[GGA-PBEsol] PdTe2 (space group P-3m1): mean density of states in a window of roughly ±0.2 eV centred on EF = 0.487 states/eV per atom, average vF = 6.651 10⁵ m/s
[revPBE] PbSnPBi (space group R3m): mean density of states in a window of roughly ±0.2 eV centred on EF = 0.440 states/eV per atom, average vF = 6.989 10⁵ m/s